HSE06 predicts that Ag₅Mg₄Sn [P4/mmm] has a density of states within about 0.2 eV of the Fermi energy of 0.247 states/eV per atom.